compound  space group  system  functional  scandium Bader net charge at a total defect charge of +2 [e]
ferroelectric LiTaO3  R3c  scandium replacing lithium (Sc_Li)  DFT (r2SCAN)  2.11